Within HSE06 on r2SCAN geometries, an O atom (bonded to 2 In, 1 Ga and 1 Zn at 1.90 to 2.19 Å) in a-InGaZnO4 model prepared by cooling at 3 K/ps (defect-free, melt-quenched sample 3) (remark: such values missed their lab check; a learned potential made the glass; the sign means little, as η is near 1) is found to have a nuclear quadrupole coupling constant C_Q of ¹⁷O of -2.26 MHz.